First-principles data

According to r2SCAN, orthorhombic Cu$_3$PdSr$_4$ in Pmm2 has a volume of 28.1 Å³/atom. According to r2SCAN, triclinic Sc$_5$S$_7$ in P$\bar{1}$ has a bulk modulus of 70 GPa.